PBE0 gives AsGaSSe₃ [P1] a calculated bandgap energy of 2.8 eV.